amorphous SiO2 between Pt(111) electrodes, model's 2 Si atoms bonded to two O and two Pt in the amorphous SiO2 in a stack / PBEsol on r2SCAN geometries (remark: atoms' shifts narrowly missed their lab check; one small model of the interface; the stack has a lower, rebuilt form; the shift's zero is unsure by a few tenths of an eV; the frozen core made Si's shifts 12% too large in test molecules) / mean Si 2p binding energy shift in the initial-state approximation, relative to the average binding energy in amorphous SiO2 at 3–5.5 Å from the metal: 0.00 eV / lowest Si 2p binding energy shift in the initial-state approximation, relative to the average binding energy in amorphous SiO2 at 3–5.5 Å from the metal: -0.02 eV / max. initial-state Si 2p BE shift vs. the mean BE in a-SiO2, 3–5.5 Å from the metal: 0.02 eV